Calculated properties

With DD-RSH-CAM, we obtain for an interstitial C atom (C$_{i}$) in 2H-tungsten diselenide a minimum C–Se interatomic distance in charge state 0 of 1.82 angstrom, a minimum C–Se interatomic distance in charge state -1 of 1.83 angstrom and a minimum C–Se interatomic distance in charge state -2 of 1.86 angstrom.
Calculations on interstitial C in zinc-blende ZnSe (space group F-43m) with HSE yield a minimum C–Se interatomic distance in charge state +3 of 1.89 angstrom, a minimum C–Se interatomic distance in charge state +2 of 1.86 angstrom, a minimum C–Se interatomic distance in charge state +1 of 1.74 angstrom, a minimum C–Se interatomic distance in charge state 0 of 1.81 angstrom and a minimum C–Se interatomic distance in charge state -1 of 1.89 angstrom.